LDA predicts that a 2D form of GeS (+1.6% in-plane uniaxial strain perpendicular to the shortest lattice vector, other dimensions fixed) has a VBM depth below vacuum of 5.12 eV. PBEsol gives a sheet of BiSbSe3 (+2% biaxial strain in its plane) a strain energy of 5.733 meV atom⁻¹ and an average in-plane stress (tensile positive) of 1.666 N/m.